At the r²SCAN level, trigonal O8Re2V (P-3m1, no. 164) shows a theoretical band gap of 0.31 eV.